Computed values

[r2SCAN meta-GGA] monoclinic Zr3Pd4Ge2Si2 (C2/m, No. 12), neutral Zr vacancy (VZr) (6-fold site), pure-element reservoirs, 33-atom supercell: defect formation energy = 2.99 eV